Simulation summary

Task: estimate the r2SCAN-L result for 1T-MoSe2.
Answer: electronic density of states near the Fermi level (within about 0.2 eV) 0.442 states/eV per atom and average band velocity magnitude at E_F 3.394 10⁵ m/s

Q: What does optB88-vdW give for V2RhNi (space group P4/mmm)?
A: The electronic density of states near the Fermi level (within about 0.2 eV) is 1.171 states/eV per atom and the average band velocity magnitude at E_F is 3.152 10⁵ m/s.

Task: estimate the PBEsol result for MgLuCu2 (space group P4/mmm).
Answer: electronic density of states near the Fermi level (within about 0.2 eV) 0.486 states/eV per atom, average band velocity magnitude at E_F 6.191 10⁵ m/s, VRH shear modulus G 39.12 GPa, VRH Young's modulus 100.2 GPa, energy relative to the Fm-3m phase 36.53 meV/atom and ν_VRH 0.281

Task: estimate the PBEsol result for MnFe4Co2Pt (space group I4/mmm).
Answer: electronic density of states near the Fermi level (within about 0.2 eV) 0.811 states/eV per atom, near-E_F spin polarization -39.57 %, maximum site-projected spin moment 2.704 Bohr magnetons, orbital magnetic moment of the most magnetic element 0.062 Bohr magnetons, VRH shear modulus G 88.41 GPa and VRH Young's modulus 232.8 GPa

Q: What does r2SCAN+rVV10 give for HfNiSi3 (space group Cmmm)?
A: The electronic density of states near the Fermi level (within about 0.2 eV) is 0.175 states/eV per atom.

Q: What does OFR2 give for CoNi5Ti (space group I4mm)?
A: The electronic density of states near the Fermi level (within about 0.2 eV) is 1.360 states/eV per atom, the near-E_F spin polarization is -54.02 % and the maximum site-projected spin moment is 1.776 Bohr magnetons.

Task: estimate the r2SCAN+rVV10 result for Co2Cu3Ni3 (space group Pm).
Answer: electronic density of states near the Fermi level (within about 0.2 eV) 0.703 states/eV per atom, near-E_F spin polarization -57.64 % and maximum site-projected spin moment 2.047 Bohr magnetons

Task: estimate the r2SCAN result for Fe2CoPd (space group Cmmm) (+1% biaxial strain in the (001) plane).
Answer: electronic density of states near the Fermi level (within about 0.2 eV) 0.530 states/eV per atom, near-E_F spin polarization -52.37 % and maximum site-projected spin moment 3.067 Bohr magnetons

Q: What does PBEsol give for V (space group Im-3m) (-2% biaxial strain in the (111) plane)?
A: The electronic density of states near the Fermi level (within about 0.2 eV) is 1.738 states/eV per atom, the average band velocity magnitude at E_F is 3.997 10⁵ m/s, the energy relative to the unstrained structure is 3.576 meV/atom and the ⟨σ_∥⟩ (tension positive) is -2.966 GPa.

Task: estimate the HSE06 result for WHf2Se3Te3 (space group Cm) (at 4 GPa).
Answer: electronic density of states near the Fermi level (within about 0.2 eV) 0.345 states/eV per atom

Task: estimate the HSE06 result for HfTi2V2N5 (space group R3m).
Answer: electronic density of states near the Fermi level (within about 0.2 eV) 0.379 states/eV per atom

Task: estimate the PBEsol result for ScNi2Pt2Au (space group Imm2) (+2.4% biaxial strain in the (001) plane).
Answer: electronic density of states near the Fermi level (within about 0.2 eV) 0.861 states/eV per atom and ⟨σ_∥⟩ (tension positive) 6.287 GPa

Task: estimate the r2SCAN result for Nb2Ni7 (space group C2/m) (+4.5% shear strain between [100] and [010]).
Answer: electronic density of states near the Fermi level (within about 0.2 eV) 0.726 states/eV per atom, energy relative to the unstrained structure 8.650 meV/atom and stress in shear 5.161 GPa

Task: estimate the r2SCAN+SOC result for Ti3Pd5 (space group P4/mmm) (at 15 GPa).
Answer: electronic density of states near the Fermi level (within about 0.2 eV) 0.588 states/eV per atom

Task: estimate the r2SCAN result for Ru2Ni4CoCu (space group C222) (on the lattice of Ru2Ir4CoCu).
Answer: electronic density of states near the Fermi level (within about 0.2 eV) 0.934 states/eV per atom, near-E_F spin polarization -54.91 % and maximum site-projected spin moment 2.073 Bohr magnetons

Q: What does r2SCAN+D3(BJ) give for SiP (space group P63mc)?
A: The electronic density of states near the Fermi level (within about 0.2 eV) is 0.274 states/eV per atom, the average band velocity magnitude at E_F is 8.068 10⁵ m/s and the energy relative to the Cmc21 phase is 227.0 meV/atom.

Q: What does HSE06 give for CaCuSb2 (space group P4/nmm)?
A: The electronic density of states near the Fermi level (within about 0.2 eV) is 0.347 states/eV per atom.

Task: estimate the PBEsol+SOC result for BaLaMn2S5 (space group P4/mmm).
Answer: electronic density of states near the Fermi level (within about 0.2 eV) 0.347 states/eV per atom, maximum site-projected spin moment 3.692 Bohr magnetons and largest single-atom μ_orb (magnitude) 0.003 Bohr magnetons

Task: estimate the AM05 result for Ag9Cu (space group P4/m) (+3% biaxial strain in the (100) plane, other dimensions held).
Answer: electronic density of states near the Fermi level (within about 0.2 eV) 0.279 states/eV per atom

Task: estimate the r2SCAN result for Pd3Cu2In2 (space group R-3m) (+0.5% biaxial strain in the (0001) plane).
Answer: electronic density of states near the Fermi level (within about 0.2 eV) 0.342 states/eV per atom, energy relative to the unstrained structure 0.674 meV/atom and ⟨σ_∥⟩ (tension positive) 1.356 GPa

Q: What does r2SCAN give for Ag2CoNiAl4 (space group P4mm) (on the lattice of Ru2CoNiAl4)?
A: The electronic density of states near the Fermi level (within about 0.2 eV) is 0.208 states/eV per atom, the near-E_F spin polarization is 10.28 %, the VRH shear modulus G is 89.43 GPa, the VRH Young's modulus is 236.1 GPa, the elastic stiffness constant C11 is 272.1 GPa and the elastic stiffness constant C12 is 189.2 GPa.

Task: estimate the r2SCAN result for MnPd4In5 (space group P4/mmm).
Answer: electronic density of states near the Fermi level (within about 0.2 eV) 0.327 states/eV per atom, near-E_F spin polarization -10.94 % and maximum site-projected spin moment 3.667 Bohr magnetons

Task: estimate the rMS-RPBEl result for Nb2Ir3 (space group I4/mmm).
Answer: electronic density of states near the Fermi level (within about 0.2 eV) 0.865 states/eV per atom

Q: What does LDA give for FeS (space group P-6m2) (remark: not the ground state)?
A: The electronic density of states near the Fermi level (within about 0.2 eV) is 1.018 states/eV per atom, the average band velocity magnitude at E_F is 2.365 10⁵ m/s, the near-E_F spin polarization is -49.91 %, the maximum site-projected spin moment is 1.679 Bohr magnetons, the magnetocrystalline anisotropy energy E_MCA (positive favors an easy axis) is 0.377 meV/atom and the magnetocrystalline anisotropy energy density (positive for an easy axis) is 4.997 MJ/m³.
In experiments on FeS (NiAs type, P63/mmc), the magnetic anisotropy constant is 0.01 MJ/m³. In experiments on FeS (hexagonal), the ordered moment is 4 μB (for Fe, neutron diffraction).